## La-Pt-In compound La3Pt4In4 (space group Immm)
r²SCAN results
heat of formation: -1.03 eV per atom